Computed values

With VASP (PBEsol, Makov-Payne), we obtain for a fourfold-coordinated vacancy adjacent to one Y dopant in polar HfO2 at Δμ(O) = −3 eV a depth of the first electron of 1.68 eV, an optical depth of the first electron of 2.83 eV and a correlation energy U of 0.305 eV.

With HSE06, we obtain for four-coordinate vacancy with Zr and Al neighbors in Y2O3 (Δμ(O) = −2 eV) a depth of the first electron of 2.47 eV, a relaxation energy of the first electron of 0.991 eV and a correlation energy U of 0.856 eV.

Calculations on threefold-coordinated F next to Ge in ZrO2 at Δμ(O) = −3 eV with VASP (HSE06 single points, Freysoldt) yield a depth of the first electron of 1.52 eV, a relaxation energy of the first electron of 1.68 eV, an optical depth of the first electron of 3.20 eV and a binding energy of 0.137 eV.